DFT results

ordered Ba0.5Ca0.5Y2O4 [F-43m] / DD-RSH-CAM / computed bandgap energy: 6.75 eV
C2Co4CuFeSc2 [I4/mmm] / SOGGA / N(E) within ~0.4 eV of EF: 0.622 states/eV per atom / Hill shear modulus: 101.5 GPa / polycrystalline Young's modulus (Hill): 265.0 GPa / maximum phonon frequency at Γ (simulation cell): 735.4 cm⁻¹ / isotropic Poisson ratio (VRH): 0.305 / vL (polycrystal): 7.087 km s⁻¹
Ti2WNi [Fm-3m] / PET-OMat-S (machine-learned potential) / vL (polycrystal): 5.219 km s⁻¹ / transverse sound velocity vt of the polycrystalline aggregate: 2.684 km s⁻¹ / Debye characteristic temperature from elastic data: 365.5 K
AuMgSe4Zn2 [I-42m], -1.2% biaxial strain parallel to (001) / r2SCAN / lowest optical-branch frequency at the BZ center (negative for an imaginary mode): 34.44 cm⁻¹